{"formula": "ordered CdS0.8Se0.2", "sg": "R3m, rhombohedral", "xc": "PET-OMat-S (machine-learned potential)", "volume per atom [A^3/atom]": 26.9}